1. (111)-oriented La3CS2 surface in Fddd, orthorhombic, top layer LaS, then S: DFT (r2SCAN) isotropic surface stress f (tensile positive) 0.0 N/m
2. Cd0.938Ti0.062S in P6_3mc, hexagonal, random substitutional alloy: r²SCAN+rVV10 ΔEf -0.80 eV/atom
3. (11-20)-oriented Y3Mg3Ir2Pt surface in P-62m, hexagonal, top layer 2 Mg, then Ir2Pt: DFT (r2SCAN) work function Φ 3.62 eV
4. La3Fe2O10 in C2/m, monoclinic: DFT (r2SCAN) calculated bandgap 0.00 eV
5. Y3AlO6 in Cmc2_1, orthorhombic, H_i: DD-RSH-CAM (-/+) level relative to the valence band maximum 4.69 eV, (-/+) level's depth below the conduction band minimum 2.82 eV
6. (010)-oriented Er3FeSi3 surface in C2/m, monoclinic, top layer Er3FeSi3, then Er3FeSi3: DFT (r2SCAN) isotropic surface stress f (tensile positive) 1.2 N/m
7. antifluorite Mg2Sn, Al_Mg, in the growth that favours it most: r²SCAN with HSE06 band edges formation energy with the Fermi level at midgap 0.68 eV
8. (001)-oriented α-TiPt surface, top layer Pt, then Ti: DFT (r2SCAN) work function Φ 4.61 eV
9. (10-10)-oriented LaNiIn surface in P-62m, hexagonal, top layer La, then Ni: DFT (r2SCAN) isotropic surface stress f (tensile positive) 1.1 N/m
10. C17H17ClN2O3 in P-1, triclinic, V_H, site 2i at 0.14 0.57 0.31: r²SCAN+rVV10 with HSE06 band edges (remark: further charges may be stable) (0/+) level relative to the valence band maximum 0.38 eV, (0/+) level's depth below the conduction band minimum 3.10 eV
11. cristobalite-type BAsO4 in I-4, tetragonal, Fe_As: r²SCAN with HSE06 band edges (remark: further charges may be stable) (2-/-) level relative to the valence band maximum 4.53 eV, (2-/-) level's depth below the conduction band minimum 2.33 eV, (4-/2-) level relative to the valence band maximum 6.25 eV, (4-/2-) level's depth below the conduction band minimum 0.61 eV
12. Li3AlF6 in Pna21, Mg on Al's site, in the growth that favours it most: r²SCAN with HSE06 band edges (remark: further charges may be stable) formation energy with the Fermi level at midgap -1.38 eV